crystal & space group & theory & theoretical smallest direct gap from G0W0 with spin-orbit coupling [eV] & theoretical direct QP gap minus fundamental QP gap (G_0W_0, SOC included) [eV] \\
\hline
ordered AlAs$_{0.5}$P$_{0.5}$ & P$\bar{4}$m2 & G0W0@r²SCAN (with r²SCAN's spin-orbit coupling added) & 2.44 & 0.21 \\
ordered Mg$_{0.5}$Cd$_{0.5}$O & Pmc2$_{1}$ & G0W0@r²SCAN (with r²SCAN's spin-orbit coupling added) & 3.24 & 0.00 \\
wurtzite MgTe & P63mc & G0W0@r²SCAN (with r²SCAN's spin-orbit coupling added) & 4.08 & 0.00 \\
wurtzite-derived Mg$_{2}$SbN$_{3}$ & - & G0W0@r²SCAN (with r²SCAN's spin-orbit coupling added) & 3.09 & 0.00 \\
BaSiN$_{2}$ & Cmce & G0W0@r²SCAN (with r²SCAN's spin-orbit coupling added) & 4.78 & 0.14 \\
pyrite-type MgSe2 & Pa-3 & G0W0@r²SCAN (with r²SCAN's spin-orbit coupling added) & 3.39 & 0.16 \\
ordered CdTe$_{0.75}$Se$_{0.25}$ & I$\bar{4}$2m & G0W0@r²SCAN (with r²SCAN's spin-orbit coupling added) & 1.46 & 0.00 \\
MgGa$_{2}$SiN$_{4}$ & Pmn2$_{1}$ & G0W0@r²SCAN (with r²SCAN's spin-orbit coupling added) & 5.06 & 0.08 \\
Mg$_{3}$Nb$_{2}$O$_{8}$ & Cmce & G0W0@r²SCAN (with r²SCAN's spin-orbit coupling added) & 7.29 & 0.06 \\
Lu$_{2}$Zr$_{2}$O$_{7}$ & C2/m & G0W0@r²SCAN (with r²SCAN's spin-orbit coupling added) & 6.40 & 0.26 \\
wolframite-type ScNbO$_{4}$ & - & G0W0@r²SCAN (with r²SCAN's spin-orbit coupling added) & 5.52 & 0.04 \\
ScInTe$_{3}$ & Cmc2$_{1}$ & G0W0@r²SCAN (with r²SCAN's spin-orbit coupling added) & 1.55 & 0.11 \\
Li$_{5}$TaO$_{5}$ & C2/m & G0W0@r²SCAN (with r²SCAN's spin-orbit coupling added) & 6.50 & 0.18 \\
BaMg$_{2}$Se$_{3}$ & Cmcm & G0W0@r²SCAN (with r²SCAN's spin-orbit coupling added) & 3.77 & 0.25 \\
ordered InSe$_{0.75}$S$_{0.25}$ & R3m & G0W0@r²SCAN (with r²SCAN's spin-orbit coupling added) & 1.53 & 0.00 \\
rhombohedral Al$_{4}$C$_{3}$ & R$\bar{3}$m & G0W0@r²SCAN & 3.12 & 0.71 \\